At the ωB97M-V//PBE0-D3(BJ) level, the gas-phase reaction Ti(OMe)4 + NH3 → Ti(NH2)(OMe)3 + MeOH (remark: not checked against measurements) shows a reaction enthalpy at 298 K of 64.4 kJ/mol, a Gibbs energy of reaction at 298 K and 1 bar of 59 kJ/mol, a Gibbs energy of reaction at 500 K and 1 bar of 53 kJ/mol and a Gibbs energy of reaction at 700 K and 1 bar of 46 kJ/mol.

According to ωB97M-V//r2SCAN+rVV10, the reaction O-H* + Ti(NMe2)4 → O-Ti(NMe2)3* + HNMe2 (Ti(NMe2)4 = tetrakis(dimethylamido)titanium) at a full inhibitor layer of bis(dimethylamino)dimethylsilane (bound by SiMe2(NMe2)2 + H* → SiC4H12N* + C2H7N; 2.1 per nm²), less one molecule per cell, on amorphous SiO₂ with 4.1 OH per 100 Å² of surface (supercell area of 1.45 nm²) (remark: not checked against measurements; one patch of a glass that a learned potential made; the reference layer relaxed to a lower form; the slab has a lower form) has a transition-state energy (relative to the separated reactants) of -0.74 eV, an activation barrier (from the adsorbed state) of 0.11 eV, a shift of the transition-state energy by the inhibitor (inhibited less uninhibited surface, each at its best site) of 0.60 eV, a reaction energy (from the separated reactants to the adsorbed products) of -1.70 eV and a reaction energy (from the separated reactants to the separated products) of -1.37 eV.

At the binary-encounter-Bethe (BEB) theory on Hartree-Fock orbitals with an ωB97M-V threshold level, gaseous Ge(NMe2)4 (name: tetrakis(dimethylamino)germane) (remark: not checked against measurements) shows an electron-impact ionization rate coefficient (Maxwellian electrons, kT = 2 eV) of 1.3e-15 m³/s, an electron-impact ionization rate coefficient (Maxwellian electrons, kT = 3 eV) of 7.8e-15 m³/s, an electron-impact ionization rate coefficient (Maxwellian electrons, kT = 5 eV) of 4.5e-14 m³/s and an electron-impact ionization rate coefficient (Maxwellian electrons, kT = 10 eV) of 2.3e-13 m³/s.

At the transition-state theory on PBE0-D3(BJ) on r2SCAN+rVV10 geometries level, one HCl molecule in amorphous Si4O5N2 (remark: not checked against measurements; a learned potential made the glass; for the intact gas, which may also react with the glass; uncertain by an order of magnitude or more; a real film may be far more permeable; in some cells a lower path may be missing, or the top is approximate, as no saddle converged) shows a log10 of the permeability in mol/(m s Pa) (dilute gas, 25 °C, median over 5 cells) of -62.1, a log10 of the permeability in mol/(m s Pa) (dilute gas, 200 °C, median over 5 cells) of -45.0, a log10 of the permeability in mol/(m s Pa) (dilute gas, 400 °C, median over 5 cells) of -36.3 and a log10 of the permeability in mol/(m s Pa) (dilute gas, 900 °C, median over 5 cells) of -27.4.

According to r2SCAN ΔSCF on r2SCAN+rVV10 geometries, a C atom (bonded to H and 2 C; one of 3 alike) of intact adsorbed pyridine on a-InGaZnO₄ functionalized with OH at 6.9 groups/nm² (adsorbate coverage of 0.86 per nm²) (remark: its lab check passed, but had no case like this; one small patch, and a learned potential made the glass; the surface is metastable, as it has a lower form; a bond of the surface opens) has a core-level C 1s binding energy (from the vacuum level of the adsorbate-free surface, calibrated to one measured line) of 290.24 eV.

At the a collision-limit estimate on ωB97M-V//PBE0-D3(BJ) level, the gas-phase reaction SiPhF3 → SiF3 + Ph (remark: not checked against measurements) shows a log10 of an upper bound on the high-pressure rate constant in s⁻¹ (200 °C) of -32.5, a log10 of an upper bound on the high-pressure rate constant in s⁻¹ (300 °C) of -23.5 and a log10 of an upper bound on the high-pressure rate constant in s⁻¹ (400 °C) of -17.2.

At the HSE06 on r2SCAN+rVV10 geometries level, vacancy-compensated Mg-doped Pca2₁ HfO₂, Mg on 3.12% of cation sites and vacancies on 1.56% of O sites ((001) film, in-plane biaxial strain +3%, a single quasi-random Hf₃₁MgO₆₃ configuration) (remark: not checked against measurements) shows a computed band gap (counting any defect levels) of 5.38 eV.

At the vdW-DF2 level, N₂H₄ adsorbate on TiN(111) with a mixed O/O-H termination (2:1) that completely fills the next-layer N sites (molecular adsorption, coverage 1.08 nm⁻²) (remark: not checked against measurements; an idealized termination; at best metastable, as a reacted form is lower in r2SCAN+rVV10) shows an adsorption energy (negative if bound) of -0.72 eV.